DFT results

1. 4H-SiC (space group P63mc), interstitial C next to interstitial C, 4H polytype, charge +1, spin 1/2, about Cs symmetry, nucleus: C with 1 C at 1.39 Å and 3 Si at 1.88 to 1.89 Å, 1.39 Å from the atom with the most spin: HSE06 A_iso(¹³C) 0.42 MHz, b(¹³C) (where A∥ = a + 2b) 11.1 MHz, spin density integrated over the atom's Voronoi cell 0.098 electrons, s-orbital spin population in the atom's PAW sphere 0.002 electrons, p-orbital spin population in the atom's PAW sphere 0.055 electrons